Calculated properties

hcp-Ru STGB (10-11)[1-210] with Si solute (substituting on the most open Ru site, one solute atom per 0.66 nm²) was studied in r2SCAN (remark: this method missed its lab check), where its solute segregation energy, referenced to a substitutional site in bulk Ru (negative values favour segregation) equals 0.21 eV.